compound, space group, system, functional, remark, result
ReMo₂WS₈, P3m1, "under biaxial strain of +3.6% in the (0001) plane, other dimensions fixed", PBE+D3(BJ), -, average nearest-neighbour interatomic distance 2.419 Å; shortest Mo nearest-neighbour distance 2.426 Å; distance from Mo to its farthest first-shell neighbor 2.427 Å
InBNP, P3m1, -, MACE-MPA-0 (machine-learned potential), -, elastic tensor component C44 27.49 GPa; isotropic Poisson ratio (VRH) 0.283; polycrystalline longitudinal elastic wave velocity vl 5.065 km s⁻¹; transverse acoustic velocity vT in polycrystalline form 2.784 km s⁻¹; θD from the mean sound velocity 381.5 K
Zn₅CoO₆, P3m1, -, LAK, -, total magnetic moment per atom 0.25 μ_B/atom
AlInO₃, Cm, -, MACE-MPA-0 (machine-learned potential), -, lowest zone-center optical phonon frequency (negative if imaginary) 75.21 cm⁻¹
Ni₈NbTa₃, P3m1, [0001]–[11̄00] shear strain: +4.5%, PET-MAD-S 1.6 (machine-learned potential), -, E_strain 5.440 meV per atom; τ 3.082 GPa
HfBa₃O₅, I4/mcm, -, SevenNet-l3i5 (machine-learned potential), without LO-TO splitting, highest phonon wavenumber at q = 0 (without LO–TO splitting) 749 cm⁻¹
alpha-quartz SiO2, P3221, at 3 GPa, PBE, doubtful, hole effective mass mh* harmonically averaged over directions 3.204 m0
AlTlNi₆N₂, P4/mmm, -, PBE, -, V/N 11.4 Å3/atom